DFT results

DFT-LDA run on Er-doped anatase TiO2 with 2 Er substituting for Ti and 1 oxygen vacancy per 16 formula units, lowest-energy configuration found, zero stress, space group Pm, axes of the ideal anatase cell with a ≤ b (remark: the same calculation in PBEsol on the r2SCAN+rVV10 structure missed its lab check; the anatase cell is probably only metastable) finished: ion-clamped dielectric constant in the a direction = 6.25, ε_∞ along b = 5.96, cc component of the high-frequency dielectric tensor ε_∞ = 5.65